DFT results

Cd$_3$BeMg$_2$Te$_6$ (P3m1, No. 156) by r2SCAN -> electron effective mass 0.15 electron masses
CSe$_2$ (Pnma, No. 62) by vdW-DF-cx -> electron effective mass 1.54 electron masses
In$_2$CaTe$_4$ (I422, No. 97) by revTPSS -> electron effective mass 0.23 electron masses
AuAg$_2$K$_3$As$_2$ (C2/m, No. 12), -1.2% (001) biaxial strain by r2SCAN -> electron effective mass 0.24 electron masses
ordered ScTa$_{0.5}$Nb$_{0.5}$N$_2$O (Pm, No. 6) by HSE06 (remark: doubtful) -> electron effective mass 1.36 electron masses
HfZr2Pt4Sb4 (I-42m) by PBEsol -> electron effective mass 0.27 electron masses
AlGa$_4$InP$_6$ (Pmm2, No. 25) by PBEsol (remark: doubtful) -> electron effective mass 0.32 electron masses
Mo$_2$ZrO$_8$ (C2/m, No. 12), +1.6% uniaxial deformation along [001], cell otherwise fixed by vdW-DF-cx -> electron effective mass 0.96 electron masses
ordered HfS$_{1.5}$Se$_{0.5}$, two-dimensional (2D) nanosheet by r2SCAN -> electron effective mass 0.42 electron masses
RbPH (P1, No. 1) by PBEsol -> electron effective mass 0.51 electron masses
C$_{16}$H$_6$F$_4$N$_2$O$_2$ (P2$_1$/c, No. 14), at 2 gigapascals by LDA -> electron effective mass 3.65 electron masses
Zn$_3$Cd$_3$S$_2$Se$_4$ (Pm, No. 6), +0.8% (001) biaxial strain by PBEsol -> electron effective mass 0.09 electron masses
CuCN (P6mm) by rev-vdW-DF2 (remark: doubtful: two programs disagree under rev-vdW-DF2) -> electron effective mass 0.34 electron masses
Sb$_2$S$_3$ (R$\bar{3}$c, No. 167), at 1.5 gigapascals by r2SCAN -> electron effective mass 0.27 electron masses
In$_3$LiSb$_2$Te$_2$ (P$\bar{4}$m2, No. 115) by r2SCAN -> electron effective mass 0.07 electron masses
ordered Mg$_{0.5}$Zn$_{0.5}$PbTe$_2$ (P3m1, No. 156) by r2SCAN -> electron effective mass 0.36 electron masses
Zn2SO4 (P2/c) by rev-vdW-DF2 -> electron effective mass 0.39 electron masses
CsH$_5$P$_2$O$_8$ (P$\bar{1}$, No. 2) by PBEsol -> electron effective mass 0.50 electron masses
N$_3$Br (Cmc2$_1$, No. 36), at 4 gigapascals by r²SCAN+D3(BJ) -> electron effective mass 1.34 electron masses
Pb$_2$BaTe$_2$Se (Immm, No. 71), at the lattice parameters of SrPb$_2$Te$_2$Se by AK13 (remark: doubtful) -> electron effective mass 0.20 electron masses
FeN3O3Br (P63mc) by r²SCAN+rVV10 (remark: doubtful) -> electron effective mass 7.25 electron masses
H4Hg2P2BrCl (Pmm2) by r²SCAN+D3(BJ) -> electron effective mass 0.68 electron masses
ordered Cd$_{0.5}$Zn$_{0.5}$Te (Pna2$_1$, No. 33), under uniaxial strain of -1.2% in the [001] direction by PBEsol -> electron effective mass 0.08 electron masses
Cs$_2$SeS$_2$ (Cmc2$_1$, No. 36), under uniaxial strain of -2% in the [001] direction by PBEsol -> electron effective mass 0.56 electron masses
GaBN$_2$ (Aem2, No. 39) by r²SCAN+rVV10 -> electron effective mass 0.51 electron masses
AuCuBa$_4$Sb$_2$ (P4/mmm, No. 123) by PBEsol (remark: doubtful: the gap is so narrow that the bands may be inverted) -> electron effective mass 0.14 electron masses
AlAgS$_2$ (Pna2$_1$, No. 33), under uniaxial strain of +1.5% in the [001] direction by HSE12s -> electron effective mass 0.24 electron masses
SrTeO3 (P21/c) by r2SCAN -> electron effective mass 1.32 electron masses
RbCl$_2$ (I4/mmm, No. 139), +3% (110) biaxial strain by HSE06 -> electron effective mass 1.51 electron masses
C$_4$H$_4$I$_2$HgN$_2$ (C2/c, No. 15), at the lattice parameters of C$_4$H$_4$Br$_2$HgN$_2$ by HSE06+D3(BJ) -> electron effective mass 1.17 electron masses
C$_{18}$H$_4$F$_4$N$_4$S$_4$ (P$\bar{1}$, No. 2), at 3 gigapascals by rVV10 -> electron effective mass 1.43 electron masses
Pb4SSe3 (C2/m) by r2SCAN (remark: doubtful) -> electron effective mass 0.16 electron masses